First-principles data

Compound; Symmetry; System; Method; Remark; Result
TiMoSi4; C2/m; (110) surface, 10.1 Å film; HSE06 hybrid DFT; -; vacuum work function 4.02 eV
Al2SiTe; I-42d; (110) surface plane, 10.5-Å-thick slab; HSE06 hybrid DFT; -; electron affinity (EA) 4.33 eV
ordered AgAlS0.5Te1.5; C2; -; WC; -; calculated E_gap 1.10 eV
TaGeSb; P4/nmm; (100) surface plane, 7.4-Å-thick slab; r2SCAN+SOC; -; density of electronic states g(E) within roughly 0.2 eV on either side of the Fermi level 0.722 states/eV per atom
Ru-Co-Al compound RuCo2Al3; P4/mmm; neutral Al-site vacancy (8-fold site), periodic cell with 24 atoms; MGGAC; -; density of electronic states g(E) within roughly 0.4 eV on either side of the Fermi level 0.518 states/eV per atom
ordered ZnS0.5Se0.25Te0.25; P-4m2; neutral Se-site vacancy, periodic cell with 32 atoms; DFT (PBEsol); -; "calculated largest spacing between adjacent energy levels near the Fermi level 1.262 eV; calculated occupied-unoccupied gap 1.262 eV"
La-Ni-Ag-Zn compound La2NiAgZn; P21/m; (001) surface plane, 13.8-Å-thick slab; r2SCAN+rVV10; -; surface energy 0.92 J/m²
ordered Hf0.25Zr0.5Ti0.25N; P3m1; Ta dopant on a Zr site (site 2 of 2), sublattice concentration 1/8; r2SCAN meta-GGA; -; "a-axis length 3.106 Å; lattice parameter c 10.76 Å; mean dopant-site bond length (CN = 6) 2.208 Å; relative change in volume per atom -0.903 %"
Ti-Mo-Ni-Rh compound Ti8Mo4Ni3Rh; Pm-3m; -; r2SCAN meta-GGA; -; average volume per atom 14.6 Å^3/atom
ordered Mg0.5Cd0.5S; R3m; (11-20) surface plane, 10.2-Å-thick slab; HSE06 hybrid DFT; -; electron affinity (EA) 3.50 eV
Y-Ni-Al compound YNi2Al2; I4/mmm; (100) surface plane, 4.0-Å-thick slab; DFT-LDA; doubtful: it includes the strain energy of another functional's geometry; surface energy 1.68 J/m²
silver metaborate; C2/c; (001) surface plane, 7.6-Å-thick slab; HSE12; -; electron affinity (EA) 3.43 eV
ordered Hf0.5Zr0.5SeTe; P-3m1; neutral Te antisite on the Se site (next to 3 Hf), vs. pure elements, 48 atoms/cell; DFT-LDA; doubtful: it includes the strain energy of another functional's geometry; defect formation enthalpy ΔH_f 0.67 eV
magnesium cobalt germanide Mg2Co2Ge; P4/mbm; In dopant on a Ge site, doped with 12.5% indium; DFT (PBEsol); -; "density of electronic states g(E) within roughly 0.4 eV on either side of the Fermi level 0.639 states/eV per atom; total spin magnetic moment of the cell 0.001 μB; highest spin moment of any atom 0.000 μB"
tetragonal Pt3Al; P4/mbm; Ag dopant on an Al site, sublattice concentration 1/8; HSE03; -; density of electronic states g(E) within roughly 0.4 eV on either side of the Fermi level 0.503 states/eV per atom
Ag3Sn4; C2/m; -; SevenNet-l3i5 (machine-learned potential); -; average volume per atom 24.2 Å^3/atom
YSc2Hf3CN5; Cm; -; DFT (PBEsol); -; "density of electronic states g(E) within roughly 0.4 eV on either side of the Fermi level 0.183 states/eV per atom; formation energy referenced to the C2/m phases of YSc2Hf3N6 and YSc2Hf3C6 -56.11 meV/atom"
Sc4N2Se3; C2/m; (010) surface plane, 7.3-Å-thick slab; HSE06 hybrid DFT; -; ionization potential 5.31 eV
zirconium titanium carbide Zr2Ti2C3; C2/m; (010) surface plane, 6.5-Å-thick slab; r2SCAN meta-GGA; -; density of electronic states g(E) within roughly 0.2 eV on either side of the Fermi level 0.608 states/eV per atom
scandium aluminum nitride Sc5AlN6; Cmmm; (010) surface plane, 13.2-Å-thick slab; vdW-DF3-opt2; -; electron affinity (EA) 3.50 eV
ordered AlP0.875As0.125; Amm2; neutral P-site vacancy (site 2 of 5), periodic cell with 32 atoms; DFT-LDA; doubtful; total spin magnetic moment of the cell 0.999 μB
Ti6VRh5; Cmmm; (010) surface, 19.3 Å film; HSE06 hybrid DFT; -; calculated E_gap 0.00 eV
Cs2NiCl5; I4mm; (100) surface, 7.2 Å film; r2SCAN+rVV10; -; net magnetization 0.12 μB/atom
Ta-Mo-Zn-Ga compound Ta4Mo2ZnGa3; Amm2; -; BLYP; -; density of electronic states g(E) within roughly 0.4 eV on either side of the Fermi level 0.349 states/eV per atom